SCAN predicts that In5AlP4As2 in P3m1, No. 156 has a calculated band gap E_g of 0.40 eV.